Calculated properties

We ran r2SCAN-D4/SMD//B3LYP-D4 on the aqueous cleavage of the Si-Si bond of Si(BH3⁻)(SiH3)(OH)-SiH3 (a cluster model of silicon with boron) by OH⁻ (3 further explicit waters, etchant at 1 mol/L, associative path) (remark: this method missed its lab check; continuum solvation is poor at so high a charge) and found that its overall free-energy barrier ΔG‡ (25 °C, largest climb from the reactants or any earlier minimum) is 73.8 kJ mol⁻¹ and its log₁₀(k_TST/s⁻¹) per bond (25 °C, [etchant] = 1 M) is -0.1.
When the aqueous cleavage of the Si-N bond of Si(NH2)F2-NH2 (a cluster model of silicon nitride) by F⁻ (3 further explicit waters, etchant at 1 mol/L, associative path) is calculated with ωB97M-V/SMD//B3LYP-D4 (remark: this method missed its lab check; ωB97M-V's Si-N barriers are far below those from measured etch rates), the overall free-energy barrier ΔG‡ (25 °C, largest climb from the reactants or any earlier minimum) is 53.1 kJ mol⁻¹, the log₁₀(k_TST/s⁻¹) per bond (25 °C, [etchant] = 1 M) is 3.5 and the Eyring log(k_2/M⁻¹ s⁻¹) per bond at 25 °C and infinite dilution is 3.5.
We ran ωB97M-V/C-PCM//B3LYP-D4 on Si-O bond breaking by the HF/H3O⁺ pair in the water-solvated Si(CH3)2(OH)-OSi(OH)3 cluster model of a low-dielectric-constant organosilicate (3 further explicit waters, etchant at 1 mol/L, its parts already together, an alternative to the lowest path found, associative path) (remark: this method missed its lab check) and found that its overall free-energy barrier ΔG‡ (25 °C, largest climb from the reactants or any earlier minimum) is 89.8 kJ mol⁻¹.
When the Si(OH)3-NH2 + H2O reaction in aqueous solution (Si–N cleavage, silicon nitride cluster model) (2 further explicit waters, in pure water, associative path) is calculated with r2SCAN-D4/SMD//B3LYP-D4 (remark: this method missed its lab check; ωB97M-V's Si-N barriers are far below those from measured etch rates), the overall free-energy barrier ΔG‡ (25 °C, largest climb from the reactants or any earlier minimum) is 38.3 kJ mol⁻¹ and the lg(k/s⁻¹) per bond from Eyring theory in pure H2O at 25 °C is 6.1.
When the aqueous oxidation of the Si-Si bond of Si(GeH3)2(OH)-SiH3 (a cluster model of SiGe) by peracetic acid (3 further explicit waters, etchant at 1 mol/L, an alternative to the lowest path found, multistep oxidation) is calculated with LC-ωPBE-D3(BJ)/SMD//B3LYP-D4 (remark: this method missed its lab check), the overall free-energy barrier ΔG‡ (25 °C, largest climb from the reactants or any earlier minimum) is 106.8 kJ mol⁻¹.
When Si nitride Si-N bond cleavage by HF + H3O⁺ (Si(NH2)(OH)2-NH2 cluster, water as solvent) (3 further explicit waters, etchant at 1 mol/L, its parts already together, an alternative to the lowest path found, associative path) is calculated with r2SCAN-D4/SMD//B3LYP-D4 (remark: this method missed its lab check; ωB97M-V's Si-N barriers are far below those from measured etch rates), the overall free-energy barrier ΔG‡ (25 °C, largest climb from the reactants or any earlier minimum) is 50.5 kJ mol⁻¹.
When borosilicate glass B-O scission by NH3 (aqueous, cluster model B(OH)2-OSi(OH)3) (3 further explicit waters, etchant at 1 mol/L, associative path) is calculated with ωB97M-V/SMD//B3LYP-D4 (remark: this method missed its lab check), the overall free-energy barrier ΔG‡ (25 °C, largest climb from the reactants or any earlier minimum) is 97.3 kJ mol⁻¹, the log₁₀(k_TST/s⁻¹) per bond (25 °C, [etchant] = 1 M) is -4.2 and the Eyring log(k_2/M⁻¹ s⁻¹) per bond at 25 °C and infinite dilution is -4.2.
When Ge–H bond cleavage by F⁻ in the germanium cluster model Ge(GeH3)(OH)2–H in aqueous solution (3 further explicit waters, etchant at 1 mol/L, associative path) is calculated with r2SCAN-D4/SMD//B3LYP-D4 (remark: this method missed its lab check; ωB97M-V's barriers for Ge and SiGe are far above those from measured etch rates), the overall free-energy barrier ΔG‡ (25 °C, largest climb from the reactants or any earlier minimum) is 122.4 kJ mol⁻¹ and the log₁₀(k_TST/s⁻¹) per bond (25 °C, [etchant] = 1 M) is -8.7.
When the aqueous oxidation of the Si-H bond of Si(OSiH3)3-H (a cluster model of silicon's native oxide) by HO2⁻ (3 further explicit waters, etchant at 1 mol/L, multistep oxidation) is calculated with ωB97M-V/SMD//B3LYP-D4 (remark: this method missed its lab check; probably too high, as this functional overestimates saddles with a long O-O bond), the overall free-energy barrier ΔG‡ (25 °C, largest climb from the reactants or any earlier minimum) is 66.2 kJ mol⁻¹, the log₁₀(k_TST/s⁻¹) per bond (25 °C, [etchant] = 1 M) is 1.2 and the Eyring log(k_2/M⁻¹ s⁻¹) per bond at 25 °C and infinite dilution is 1.4.
When the aqueous oxidation of the Si-Sn bond of SiH3-SnH3 (a cluster model of SiGeSn) by peracetic acid (3 further explicit waters, etchant at 1 mol/L, one-step oxidation) is calculated with LC-ωPBE-D3(BJ)/SMD//B3LYP-D4 (remark: this method missed its lab check), the overall free-energy barrier ΔG‡ (25 °C, largest climb from the reactants or any earlier minimum) is 122.1 kJ mol⁻¹ and the log₁₀(k_TST/s⁻¹) per bond (25 °C, [etchant] = 1 M) is -8.6.
We ran ωB97M-V/C-PCM//B3LYP-D4 on germanium–hydrogen bond cleavage by HF in aqueous media for germanium modeled as a Ge(GeH3)(OH)2–H cluster (3 further explicit waters, etchant at 1 mol/L, associative path) (remark: this method missed its lab check; ωB97M-V's barriers for Ge and SiGe are far above those from measured etch rates) and found that its overall free-energy barrier ΔG‡ (25 °C, largest climb from the reactants or any earlier minimum) is 113.7 kJ mol⁻¹ and its log₁₀(k_TST/s⁻¹) per bond (25 °C, [etchant] = 1 M) is -7.1.
When the attack by water, facilitated by aqueous H2PO4⁻, that cleaves the Si–N linkage of a Si(NHSiH3)2(OH)-NHSiH3 cluster representing silicon nitride (3 further explicit waters, etchant at 1 mol/L, an alternative to the lowest path found, associative path) is calculated with LC-ωPBE-D3(BJ)/SMD//B3LYP-D4 (remark: this method missed its lab check; ωB97M-V's Si-N barriers are far below those from measured etch rates), the overall free-energy barrier ΔG‡ (25 °C, largest climb from the reactants or any earlier minimum) is 70.5 kJ mol⁻¹.
When the aqueous cleavage of the Ge-O bond of GeCl3-OGeH3 (a cluster model of GeO2) by HF2⁻ (3 further explicit waters, etchant at 1 mol/L, associative path) is calculated with PBE0-D3(BJ)/SMD//B3LYP-D4 (remark: this method missed its lab check; rough, as its top isn't a saddle), the overall free-energy barrier ΔG‡ (25 °C, largest climb from the reactants or any earlier minimum) is 43.5 kJ mol⁻¹ and the log₁₀(k_TST/s⁻¹) per bond (25 °C, [etchant] = 1 M) is 5.2.
When the aqueous oxidation of the Si-H bond of SiH-H on an edge of a ten-atom cage cut from silicon and capped with H, as on a (100) face (a cluster model of silicon) by H2O2 (3 further explicit waters, etchant at 1 mol/L, an alternative to the lowest path found, one-step oxidation) is calculated with r2SCAN-D4/SMD//B3LYP-D4 (remark: this method missed its lab check), the overall free-energy barrier ΔG‡ (25 °C, largest climb from the reactants or any earlier minimum) is 96.5 kJ mol⁻¹.
When HF attack on an Al(OH)F(H2O)-OAl(OH)2(H2O) cluster representing Al2O3 with Al–O bond rupture in aqueous medium (3 further explicit waters, etchant at 1 mol/L, a path on which the metal first binds the new group) is calculated with ωB97M-V/SMD//B3LYP-D4 (remark: this method missed its lab check; the metal has fewer neighbors than in many solids, so may react far more easily than its film; the metal may hold too few waters; ωB97M-V's barriers on metals are below measured ones; forms with a further bridge, which can be much lower, were left out), the overall free-energy barrier ΔG‡ (25 °C, largest climb from the reactants or any earlier minimum) is 62.5 kJ mol⁻¹ and the log₁₀(k_TST/s⁻¹) per bond (25 °C, [etchant] = 1 M) is 1.8.
When Si nitride Si-N bond cleavage by HF + H3O⁺ (Si(NH2)F2-NHSiH3 cluster, water as solvent) (3 further explicit waters, etchant at 1 mol/L, its parts already together, associative path) is calculated with r2SCAN-D4/SMD//B3LYP-D4 (remark: this method missed its lab check; probably overstates the barrier, as another protonated group would leave first; ωB97M-V's Si-N barriers are far below those from measured etch rates), the largest free energy barrier at 25 °C measured from the reactants or any preceding on- or off-pathway minimum is 46.4 kJ mol⁻¹ and the per-bond log10 TST rate (rate in s⁻¹) for 1 M preassociated etchant at T = 25 °C is 4.7.
We ran ωB97M-V/C-PCM//B3LYP-D4 on Si nitride Si-N bond cleavage by HF2⁻ (Si(NH2)2F-NHSiH3 cluster, aqueous phase) (2 further explicit waters, etchant at 1 mol/L, an alternative to the lowest path found, associative path) (remark: this method missed its lab check; ωB97M-V's Si-N barriers are far below those from measured etch rates) and found that its overall free-energy barrier ΔG‡ (25 °C, largest climb from the reactants or any earlier minimum) is 63.6 kJ mol⁻¹.
When aqueous Si–N bond cleavage in Si(NH2)3-NH2 (Si3N4 cluster model) by H2O with the assistance of H3PO4 (3 further explicit waters, etchant at 1 mol/L, an alternative to the lowest path found, associative path) is calculated with LC-ωPBE-D3(BJ)/SMD//B3LYP-D4 (remark: this method missed its lab check; ωB97M-V's Si-N barriers are far below those from measured etch rates), the overall free-energy barrier ΔG‡ (25 °C, largest climb from the reactants or any earlier minimum) is 39.8 kJ mol⁻¹.
When Si–O bond cleavage in SiF3-OPO(OH)2 (a cluster model of phosphosilicate glass) by OH⁻ in aqueous solution (3 further explicit waters, etchant at 1 mol/L, an alternative to the lowest path found, associative path) is calculated with PBE0-D3(BJ)/SMD//B3LYP-D4 (remark: this method missed its lab check), the overall free-energy barrier ΔG‡ (25 °C, largest climb from the reactants or any earlier minimum) is 25.7 kJ mol⁻¹.
We ran ωB97M-V/C-PCM//B3LYP-D4 on the aqueous cleavage of the Si-H bond of Si(OSiH3)3-H (a cluster model of silicon's native oxide) by H2F3⁻ (3 further explicit waters, etchant at 1 mol/L, an alternative to the lowest path found, associative path) (remark: this method missed its lab check) and found that its overall free-energy barrier ΔG‡ (25 °C, largest climb from the reactants or any earlier minimum) is 86.7 kJ mol⁻¹.
When the H3PO4-mediated hydrolysis of the Si–Cl bond on halogen-etched silicon in aqueous media (cluster model: Si(SiH3)3–Cl) (3 further explicit waters, etchant at 1 mol/L, associative path) is calculated with ωB97M-V/C-PCM//B3LYP-D4 (remark: this method missed its lab check), the overall free-energy barrier ΔG‡ (25 °C, largest climb from the reactants or any earlier minimum) is 41.6 kJ mol⁻¹ and the log₁₀(k_TST/s⁻¹) per bond (25 °C, [etchant] = 1 M) is 5.5.
We ran ωB97M-V/SMD//B3LYP-D4 on Si–Si bond cleavage in the silicon cluster model Si(SiH3)F2-SiH3 by HF and acetic acid in aqueous solution (3 further explicit waters, etchant at 1 mol/L, its parts already together, associative path) (remark: this method missed its lab check; rough, as its top isn't a saddle; B3LYP-D4 and ωB97M-V disagree, so the saddle may be misplaced) and found that its overall free-energy barrier ΔG‡ (25 °C, largest climb from the reactants or any earlier minimum) is 73.0 kJ mol⁻¹ and its per-bond log10 TST rate (rate in s⁻¹) for 1 M preassociated etchant at T = 25 °C is 0.0.
We ran ωB97M-V/SMD//B3LYP-D4 on the aqueous cleavage of the Si-O bond of Si(OSiH3)2F-OSiH3 (a cluster model of SiO2) by HF with H3PO4 (3 further explicit waters, etchant at 1 mol/L, its parts already together, associative path) (remark: this method missed its lab check) and found that its overall free-energy barrier ΔG‡ (25 °C, largest climb from the reactants or any earlier minimum) is 60.0 kJ mol⁻¹ and its per-bond log10 TST rate (rate in s⁻¹) for 1 M preassociated etchant at T = 25 °C is 2.3.
We ran ωB97M-V/C-PCM//B3LYP-D4 on the aqueous cleavage of the Si-C bond of Si(OH)3-CH2Cl (a cluster model of a low-k film, as made or after a plasma) by OH⁻ (3 further explicit waters, etchant at 1 mol/L, associative path) (remark: this method missed its lab check) and found that its overall free-energy barrier ΔG‡ (25 °C, largest climb from the reactants or any earlier minimum) is 86.5 kJ mol⁻¹ and its log₁₀(k_TST/s⁻¹) per bond (25 °C, [etchant] = 1 M) is -2.4.